| compound | symmetry | system | theory | remark | result |
|---|---|---|---|---|---|
| tetragonal tungstic oxide | P4/ncc, tetragonal | Ir-for-W substitution (Ir<sub>W</sub>), 1 in 8 | PBEsol | doubtful: the moment doesn't fit the electron count, so bands are partly filled on this k-mesh | total spin moment m<sub>s</sub> of the cell 1.444 Bohr magnetons; largest on-site spin moment 0.473 Bohr magnetons |
| Mo5Sn | Cmmm | - | MACE-MPA-0 (machine-learned potential) | - | formation enthalpy 0.16 eV/atom |
| BaFe2Si2 | I4/mmm | - | HSE06 | - | mean density of states in a window of roughly ±0.2 eV centred on E<sub>F</sub> 0.418 states/eV per atom |
| Co1 Ga1 Y1 | P31m, trigonal | In-for-Ga substitution (In<sub>Ga</sub>), 1 in 9 | PBEsol | doubtful: the cells may differ in a second way, such as a distortion that only some of them made, so their differences needn't come from the stated change | substitution energy E<sub>sub</sub> 0.48 eV |
| dititanium carbide | I4<sub>1</sub>/amd, tetragonal | Si-for-C substitution (Si<sub>C</sub>), 1 in 8 | r2SCAN | - | unit-cell edge length a 6.169 Å; cell length c 8.823 Å; average distance from the dopant site to its 6 nearest neighbors 2.368 Å; ΔV/V (per-atom volumes) 4.806 % |
| Au2 Ba1 In1 Zn1(100) | I-4m2, tetragonal | 9.0 Å film | vdW-DF3-opt2 | doubtful: it includes the strain energy of another functional's geometry | surface energy per unit area 0.80 J m-2 |
| Al1 Bi1 O6 Sr2 | I4/m, tetragonal | - | PBEsol | - | average volume per atom 12.5 Å³ per atom |
| Pt2 Si1 Sr1 | P6<sub>2</sub>22, hexagonal | - | PBEsol | - | compression modulus 124 GPa |
| Ba3 O9 Ti2 Zr1 | P-3m1, trigonal | neutral antisite Zr on the Ba sublattice (Zr<sub>Ba</sub>) (site 2 of 2), 30-atom cell | PBEsol | doubtful: the moment doesn't fit the electron count, so bands are partly filled on this k-mesh | calculated largest gap near E<sub>F</sub> 1.996 eV; calculated HOMO-LUMO energy gap ΔE<sub>HL</sub> 0.000 eV |
| Ag1 Pd4 Sc3 | R-3m, rhombohedral | neutral vacant Pd site (Va<sub>Pd</sub>) (next to 3 Ag, 6 Pd and 5 Sc), 32-atom cell, from the pure elements | GAM | doubtful: it includes the strain energy of another functional's geometry | ΔE<sub>f</sub> 1.87 eV |
| Al4 Ca1 Mg1 | F-43m, cubic | - | PET-OMAD-S (machine-learned potential) | - | modulus of rigidity (Hill average) 20.94 GPa; modulus of elasticity (Hill average) 55.83 GPa; elastic constant C<sub>11</sub> 85.30 GPa; elastic constant C<sub>12</sub> 41.15 GPa; elastic constant C<sub>44</sub> 20.21 GPa; polycrystalline Poisson's ratio ν (Hill average) 0.333 |
| Ga3AlN4 | Cm | (010) surface, 6.3 Å film | LDA | doubtful: it includes the strain energy of another functional's geometry | surface energy per unit area 2.23 J m-2 |
| calcium iridate(110) | Cmcm, orthorhombic | 12.1 Å film | r2SCAN | doubtful | work function φ 4.91 eV |
| Ni2Cu7 | P-31m | (10-10) surface, 3.7 Å film | r2SCAN+rVV10 | - | mean density of states in a window of roughly ±0.2 eV centred on E<sub>F</sub> 0.413 states/eV per atom; spin polarization near E<sub>F</sub> -16.02 %; largest on-site spin moment 0.626 Bohr magnetons |
| Zn6S5Se | P31m | neutral Se-on-S antisite (site 1 of 2), 36-atom cell, from the pure elements | PBEsol+D3 | doubtful: it includes the strain energy of another functional's geometry | ΔE<sub>f</sub> 0.54 eV |
| Al10 As8 Bi1 P1 | P-4, tetragonal | - | HSE06 | - | calculated VBM–CBM gap 1.79 eV |
| Ag7 Cu3(110) | P4mm, tetragonal | 8.0 Å film | r2SCAN+SOC | - | work function φ 4.29 eV |
| Hg1 O2 Rb2 | I4/mmm, tetragonal | Ga-for-Hg substitution (Ga<sub>Hg</sub>), 1 in 9 | HSE06 | - | calculated largest gap near E<sub>F</sub> 2.209 eV; calculated HOMO-LUMO energy gap ΔE<sub>HL</sub> 0.848 eV; total spin moment m<sub>s</sub> of the cell 1 Bohr magnetons; largest on-site spin moment 0.126 Bohr magnetons |
| lead diselenide(100) | I4/mcm, tetragonal | 9.6 Å film | HSE06 | - | calculated VBM–CBM gap 0.30 eV |
| α′-gallium sesquisulfide | Cc, monoclinic | I-for-S substitution (I<sub>S</sub>) (site 2 of 3), 1 in 18 | PBEsol | - | substitution energy E<sub>sub</sub> 1.42 eV |
| Rh8ScSn15 | Imm2 | - | PBEsol | - | mean density of states in a window of roughly ±0.4 eV centred on E<sub>F</sub> 0.394 states/eV per atom |
| Ga7BAs4Sb4 | P1 | - | r2SCAN | - | unit-cell edge length a 4.105 Å; lattice parameter b 7.063 Å; cell length c 14.23 Å |
| Ca2 O4 V1 | - | (010)-oriented film, about 14 Å thick (on the ordered crystal's own axes), with Mg for the outermost Ca | HSE12s | - | calculated VBM–CBM gap 4.08 eV |
| Al6 Cu2 Ru1 W1 | C2, monoclinic | Ni-for-Cu substitution (Ni<sub>Cu</sub>) (14-fold site), 1 in 6 | SevenNet-0 (machine-learned potential) | - | substitution energy E<sub>sub</sub> -0.47 eV |
| Cd2 Se3 Te1 Zn2(11-20) | R3m, rhombohedral | 4.2 Å film | PBEsol | - | electron affinity (EA) 3.62 eV |
| Ag1 Ge2 La2 Pd1 | P-6m2, hexagonal | - | PBEsol | - | mean density of states in a window of roughly ±0.2 eV centred on E<sub>F</sub> 0.767 states/eV per atom; modulus of rigidity (Hill average) 30.56 GPa; modulus of elasticity (Hill average) 81.72 GPa; elastic constant C<sub>11</sub> 149.9 GPa; elastic constant C<sub>12</sub> 87.35 GPa; elastic constant C<sub>13</sub> 62.56 GPa |
| Pt2 Se10 Ta2 Zr1 | P3m1, trigonal | Bi-for-Pt substitution (Bi<sub>Pt</sub>) (site 2 of 2), 1 in 6 | SOGGA11 | doubtful: it includes the strain energy of another functional's geometry | substitution energy E<sub>sub</sub> 0.71 eV |
| Pd1 Pt3 Si8 | C2/m, monoclinic | - | AM05 | doubtful: it includes the strain energy of another functional's geometry | E<sub>mix</sub> (ref. PtSi<sub>2</sub> and PdSi<sub>2</sub>, both Pnnm) -0.214 meV per atom |
| Pt2S3Se | - | sheet | MS-PBEl | doubtful | electron affinity (EA) 4.50 eV |
| Cs2PbSn2Te4 | C2/m | (010) surface, 4.4 Å film | HSE06 | - | ionisation energy 4.84 eV |
| MgAg2Cu | I-4m2 | (100) surface, 5.9 Å film | HSE06 | doubtful: it includes the strain energy of another functional's geometry | surface energy per unit area 0.98 J m-2 |
| Sc2V3O8 | C2/m | (100) surface, 9.9 Å film | HSE06 | - | largest on-site spin moment 1.463 Bohr magnetons |